Simulation summary

Within M05, the point defect Y_{Ca} in reznitskyite (CaMgVO4F) (1 out of 4) is found to have a computed largest spacing between adjacent energy levels near the Fermi level of 3.222 eV, a computed energy gap between occupied and unoccupied states of 2.981 eV, a net magnetic moment of the simulation cell (spin only) of 1 Bohr magnetons and a maximum site-projected spin moment of 0.987 Bohr magnetons.

Within PBEsol, the point defect Cd_{Ta} in trirutile MgTa2O6 (1 out of 8) (remark: doubtful: the moment doesn't fit the electron count, so bands are partly filled on this k-mesh) is found to have a net magnetic moment of the simulation cell (spin only) of 1.536 Bohr magnetons and a maximum site-projected spin moment of 0.220 Bohr magnetons.